With r2SCAN+rVV10, we obtain for BaMg2Bi2(0001) (P-3m1) with a ZnTe(110) (F-43m) overlayer a work of separation of 0.488 J/m², a shortest distance across of 2.75 Å and an interface dipole of 0.823 eV.
With r2SCAN+rVV10, we obtain for PbS(100) (Fm-3m) with a CaSe(100) (Fm-3m) overlayer, lattice match 2 a work of separation of 0.421 J/m², a shortest distance across of 3.06 Å and an interface dipole of -0.197 eV.